First-principles data

Task: estimate the r2SCAN+rVV10 result for ZrO2-La2O3 glass (molar ratio 93:7) (remark: a learned potential made the glass).
Answer: mass density 5.642 g/cc, E 127 GPa, average coordination number of the cations 6.57, mean bond length ⟨d⟩ 2.186 angstrom and formation energy E_f -3.69 eV per atom

Task: estimate the r2SCAN+rVV10 result for Si0.6B0.4O0.72N0.72 glass (remark: a learned potential made the glass).
Answer: mass density 2.412 g/cc, E 120 GPa, average coordination number of the cations 3.56, mean bond length ⟨d⟩ 1.602 angstrom and formation energy E_f -1.79 eV per atom

Task: estimate the r2SCAN+rVV10 result for HfO2-SrO-Al2O3 glass (molar ratio 82.7:12.6:4.7) (remark: a learned potential made the glass).
Answer: mass density 8.332 g/cc, E 127 GPa, average coordination number of the cations 6.15, mean bond length ⟨d⟩ 2.148 angstrom and formation energy E_f -3.66 eV per atom

Task: estimate the r²SCAN result for amorphous Ni62B38 (remark: a learned potential made the glass).
Answer: mass density 7.662 g/cc, CN_avg 11.3, mean bond length ⟨d⟩ 2.292 angstrom and formation energy E_f -0.165 eV per atom

Task: estimate the r2SCAN with HSE06's shift result for Se38Te27Ge24Sn11 glass (remark: a learned potential made the glass).
Answer: index of refraction at 1550 nm 3.578

Q: What does r2SCAN+rVV10 give for HfO2-Al2O3-La2O3 glass (molar ratio 55.1:26.8:18.1) (remark: a learned potential made the glass)?
A: The mass density is 6.590 g/cc, the E is 117 GPa, the average coordination number of the cations is 5.87, the mean bond length ⟨d⟩ is 2.147 angstrom and the formation energy E_f is -3.57 eV per atom.

Task: estimate the r²SCAN result for Si0.51Al0.31Zr0.18O0.96N0.59 glass (remark: a learned potential made the glass).
Answer: zero-frequency dielectric constant 9.50

Q: What does r2SCAN with HSE06's shift give for amorphous Ge30Se55Te15 (remark: a learned potential made the glass; this method failed a lab check: Tauc gap, between like materials)?
A: The calculated Tauc gap is 1.19 eV.